Computed values

With r2SCAN, we obtain for a (110)-oriented surface of tetragonal Ho2Pd2In (space group P4/mbm, tetragonal) (terminated by half a plane of In, with Ho beneath) an outer atoms move out from slab middle (In) of -0.15 Å.

With r2SCAN, we obtain for the (100) surface of Mg2SiO4 (space group Fd-3m) (ending in half a plane of Mg2O4 over Si, Mg2O4 and Si) an outer atoms move out from slab middle (O) of 0.17 Å and an outer atoms move out from slab middle (Mg) of -0.51 Å.

With r2SCAN, we obtain for a (0001)-oriented surface of hexagonal Dy5Tl3 (space group P6_3/mcm, hexagonal) (terminated by half a plane of Dy, with Dy3Tl3 beneath) an outer atoms move out from slab middle (Dy) of -0.16 Å.

With r2SCAN, we obtain for a (010)-oriented surface of wurtz-kesterite Li2CoSnS4 (S-terminated, with LiCoS beneath) an outer atoms move out from slab middle (S) of 0.11 Å.

With r2SCAN+rVV10, we obtain for the (331) surface of antifluorite Rb2Se (space group Fm-3m) (ending in Rb over Se) an outer atoms move out from slab middle (Rb) of 0.02 Å.

Calculations on a (101)-oriented surface of orthorhombic VO (space group Pmmn, orthorhombic) (VO-terminated, with VO beneath) with r2SCAN+U yield an outer atoms move out from slab middle (O) of -0.01 Å and an outer atoms move out from slab middle (V) of -0.05 Å.

Calculations on a (112)-oriented surface of tetragonal Ba2AgTeO6 (space group I4/m, tetragonal) (O-terminated, with O and O beneath) with r2SCAN yield an outer atoms move out from slab middle (O) of -0.12 Å.

With r2SCAN, we obtain for the (100) surface of Ca2Au2Pb (space group P4/mbm) (ending in half a plane of Pb over Au) an outer atoms move out from slab middle (Pb) of -0.20 Å.

Calculations on the (100) surface of SrCaZnSb2 (space group Cmc21) (ending in SrCaZnSb2 over SrCaZnSb2) with r2SCAN+rVV10 yield an outer atoms move out from slab middle (Ca) of -0.16 Å, an outer atoms move out from slab middle (Sr) of -0.10 Å, an outer atoms move out from slab middle (Zn) of -0.23 Å and an outer atoms move out from slab middle (Sb) of 0.13 Å.

With r2SCAN, we obtain for a (0001)-oriented surface of trigonal CaMn2P2 (space group P-3m1, trigonal) (terminated by half a plane of Ca, with P beneath) (remark: The ionisation energy lies outside the usual range, so it may be wrong) an outer atoms move out from slab middle (Ca) of -0.42 Å.

Calculations on a (101)-oriented surface of tetragonal SmSbTe (space group P4/nmm, tetragonal) (Te-terminated, with Sb beneath) with r2SCAN+rVV10 yield an outer atoms move out from slab middle (Te) of 0.09 Å.

Calculations on a (0001)-oriented surface of rhombohedral TiTaC2 (space group R-3m, rhombohedral) (terminated by half a plane of Ti, with C beneath) with r2SCAN yield an outer atoms move out from slab middle (Ti) of -0.28 Å.

Calculations on a (001)-oriented surface of luzonite (Cu3AsS4) (terminated by half a plane of Cu, with 2 S beneath) with r2SCAN yield an outer atoms move out from slab middle (Cu) of -1.01 Å.

With r2SCAN+rVV10, we obtain for the (10-10) surface of K3As (space group P63/mmc) (ending in half a plane of K over K2As) an outer atoms move out from slab middle (K) of 0.00 Å.

With r2SCAN, we obtain for a (010)-oriented surface of matteuccite (NaHSO4·H2O) (HO-terminated, with H beneath) an outer atoms move out from slab middle (O) of 0.01 Å and an outer atoms move out from slab middle (H) of 0.07 Å.

Calculations on a (010)-oriented surface of thortveitite-type Ca2As2O7 (Ca-terminated, with 2 O beneath) with r2SCAN yield an outer atoms move out from slab middle (Ca) of -0.22 Å.

Calculations on a (100)-oriented surface of orthorhombic LiCa2InGe2 (space group Pnma, orthorhombic) (LiCa-terminated, with CaIn beneath) with r2SCAN yield an outer atoms move out from slab middle (Li) of -0.17 Å and an outer atoms move out from slab middle (Ca) of -0.13 Å.

Calculations on the (0001) surface of ThAu2 (space group P6/mmm) (ending in half a plane of Au over Th) with r2SCAN yield an outer atoms move out from slab middle (Au) of -0.20 Å.

Calculations on the (01-11) surface of Cu2GaCrO4 (space group P-3m1) (ending in half a plane of Cr over O) with r2SCAN+U yield an outer atoms move out from slab middle (Cr) of -0.33 Å.

Calculations on the (100) surface of TiMnIrGe (space group F-43m) (ending in half a plane of MnIr over TiGe) with r2SCAN yield an outer atoms move out from slab middle (Mn) of -0.27 Å and an outer atoms move out from slab middle (Ir) of -0.26 Å.

With r2SCAN+U, we obtain for a (11-20)-oriented surface of rhombohedral LaCrO3 (terminated by 2 O, with O beneath) an outer atoms move out from slab middle (O) of -0.25 Å.

Calculations on a (110)-oriented surface of tetragonal Ni2CuAl3 (space group P4/mmm, tetragonal) (Ni2CuAl3-terminated, with Ni2CuAl3 beneath) with r2SCAN yield an outer atoms move out from slab middle (Ni) of -0.12 Å, an outer atoms move out from slab middle (Cu) of 0.01 Å and an outer atoms move out from slab middle (Al) of 0.07 Å.

With r2SCAN, we obtain for the (100) surface of K4B10O15(OH)4 (space group C2/c) (ending in H over half a plane of O, B, K, half a plane of O, O and O) an outer atoms move out from slab middle (H) of 0.18 Å.

Calculations on a (101)-oriented surface of tetragonal Cu3FeS4 (space group I-42m, tetragonal) (terminated by half a plane of Cu, with S, Cu, S and Fe beneath) with r2SCAN yield an outer atoms move out from slab middle (Cu) of -1.48 Å.